DFT results

tetragonal YOF, neutral vacant F site, F-rich | r2SCAN meta-GGA | defect formation energy: 6.8 eV
Ge3Si13 (space group P1), neutral Ge vacancy, site 1a at 0.87 0.67 0.36, Ge-rich | r2SCAN meta-GGA (remark: ends as Si on Ge's site beside a vacancy of Si) | defect formation energy: 3.8 eV